Computed values

formula	symmetry	case	method	remark	result
Mg₂Hg₈S₂Te₇Se	Pm, No. 6	-	PET-MAD-S 1.6 (machine-learned potential)	-	transverse speed of sound in a polycrystal 1.337 km/s; elastic Debye temperature 140.5 K
Ge2MnTe4	R-3m	Fe substituting for Mn, 1 in 4	r²SCAN+rVV10	-	lattice constant a 3.979 Å; lattice constant c 41.36 Å; mean distance from the doped site to its 6 nearest neighbours 2.736 Å; change in volume per atom -0.651 %
Ta₆CN₅	Amm2, No. 38	-	DFT (r2SCAN)	-	density of states within about 0.4 eV of the Fermi level 0.126 states/eV per atom; energy of mixing from TaN and TaC in the P-62m structure -53.68 meV/atom
ScPd₆Sb	P4/mmm, No. 123	gallium substituting for antimony (GaSb), 1 in 4	r²SCAN+SOC	doubtful: it includes the strain energy of another functional's geometry	substitution energy -0.47 eV
Mg₂Mo₃O₈	P6₃mc, No. 186	strontium substituting for molybdenum (SrMo), 1 in 6	DFT (r2SCAN)	doubtful: the reference from which the result counts may be unsound	substitution energy 1.23 eV
SrBeAsH	P3m1, No. 156	-	DFT-LDA	-	hole mass (harmonic mean over directions) 1.121 m_e
Ru2CoNi	P-6m2	-	OFR2	-	density of states within about 0.2 eV of the Fermi level 1.026 states/eV per atom; mean Fermi velocity 3.544 10⁵ m/s; spin polarisation near the Fermi level 6.45 %; largest spin moment on one atom 1.088 μB
MgZnSe₂	I-42d, No. 122	-	PET-OMat-S (machine-learned potential)	-	elastic constant C44 29.17 GPa; Poisson's ratio (Hill average) 0.315; longitudinal speed of sound in a polycrystal 4.383 km/s; transverse speed of sound in a polycrystal 2.280 km/s; elastic Debye temperature 258.8 K
FrHO	Cmc2₁, No. 36	sulfur substituting for oxygen (SO), 25% S	hybrid DFT (HSE06)	-	lattice constant a 4.775 Å; lattice constant b 11.67 Å; lattice constant c 5.135 Å; mean distance from the doped site to its nearest neighbour 2.198 Å; change in volume per atom 13.49 %
Pt₂Ni₃Cu	P4/mmm, No. 123	-	DFT (PBEsol)	-	elastic constant C13 196.0 GPa; elastic constant C33 256.9 GPa; elastic constant C44 139.6 GPa; largest spin moment on one atom 0.700 μB; Poisson's ratio (Hill average) 0.319; longitudinal speed of sound in a polycrystal 4.986 km/s
Ta₃Nb₂TiC₆	P1, No. 1	neutral titanium antisite on the niobium site (TiNb) (site 1 of 2), 24-atom cell, from the pure elements	DFT (PBEsol)	doubtful: it relaxed to a cell whose proportions differ from the given one's by over 8%	formation energy -0.77 eV
Zr3Cu4Ge2	P31m	Li substituting for Cu (9-fold site), 1 in 12	DFT (r2SCAN)	-	lattice constant a 6.405 Å; lattice constant c 4.013 Å; mean distance from the doped site to its 9 nearest neighbours 2.566 Å; change in volume per atom 0.080 %